Simulation summary

* SrTiO3(110) (Pm-3m) on Bi2Te3(0001) (R-3m): r2SCAN+rVV10 ideal work of separation (W_sep) 0.313 J m⁻², shortest film–substrate distance 3.21 angstrom, interfacial dipole energy 0.0927 eV
* Al5C3N(0001) (P6_3/mmc) on InP(110) (F-43m): r2SCAN+rVV10 ideal work of separation (W_sep) 0.506 J m⁻², shortest film–substrate distance 2.50 angstrom, interfacial dipole energy -0.592 eV
* TiSi2(111) (Fddd) on SnO2(110) (P4_2/mnm): r2SCAN+rVV10 (remark: this method failed a lab check: work of separation) ideal work of separation (W_sep) 1.54 J m⁻²
* WN(0001) (P-6m2) on top of Ge2Sb2Te5(0001) (P-3m1): r2SCAN+rVV10 with HSE06 band edges (remark: this method failed a lab check: a barrier's change between two metals on one substrate) n-type SBH 0.321 eV, p-type SBH 0.0119 eV
* In0.9375Al0.0625As0.875Sb0.125/In0.6875Al0.3125As0.375Sb0.625 on GaSb(001): HSE06 + SOC conduction-band edge of the second layer above that of the first layer 0.645 eV, valence-band edge of the first layer above that of the second layer -0.295 eV, calculated bandgap of the first layer 0.250 eV, calculated bandgap of the second layer 0.600 eV
* Ar(111) (Fm-3m) on Ba2ZnAs2(110) (Ibam): r2SCAN+rVV10 ideal work of separation (W_sep) 0.124 J m⁻², shortest film–substrate distance 3.56 angstrom, interfacial dipole energy -0.306 eV
* Cmcm Ta3N5(110) on Pcca BiGaO3(001): r2SCAN+rVV10 with HSE06 band edges valence-band edge of the film above that of the substrate 0.690 eV, conduction-band edge of the film above that of the substrate -0.0156 eV
* CdZnTe2(100) (P-4m2) [zincblende (110)] on Cu3VS4(110) (P-43m): r2SCAN+rVV10 ideal work of separation (W_sep) 0.672 J m⁻², shortest film–substrate distance 2.45 angstrom, interfacial dipole energy 0.318 eV
* Re(0001) (P6_3/mmc) on top of InSe(0001) (P6_3/mmc): r2SCAN+rVV10 with HSE06 band edges (remark: this method failed a lab check: a barrier's change between two metals on one substrate) n-type SBH -0.0739 eV, p-type SBH 1.20 eV
* CuInS2(101) (I-42d) on InAs(110) (F-43m): r2SCAN+rVV10 ideal work of separation (W_sep) 0.828 J m⁻², shortest film–substrate distance 2.57 angstrom, interfacial dipole energy 0.628 eV
* amorphous SiO2/HfO2 with an oxide layer of 50% Be and 50% W: r2SCAN (remark: a learned potential made the glass) ΔVth 0.001 V, additional thickness 2.77 angstrom, ΔE per cation vs. crystalline oxide 0.319 eV
* BiTeI/ZrSeS vdW heterojunction: HSE06 with r2SCAN's spin-orbit shift calculated bandgap of the bottom layer 1.38 eV, calculated bandgap of the top layer 1.17 eV